DFT results

crystal, case, functional, remark, change on doping in the vacuum-level step (polarization's positive face minus polarization's negative face) [eV]
"substrate-free ZrO2 film with a thickness of 6 cation layers, cut parallel to the (001) plane of the polar Pca21 crystal", "polar axis c, 1×2 cell, with 2 × (OH⁻ added on the positive face and H⁺ added on the negative face), doped with 2 Ga for Zr and 1 O vacancy per 53 Å² cell, dopants in the outermost cation layer at the polarization's negative face", LDA on r²SCAN+rVV10 geometries, not checked against measurements; sensitive to the arrangement of H, 0.14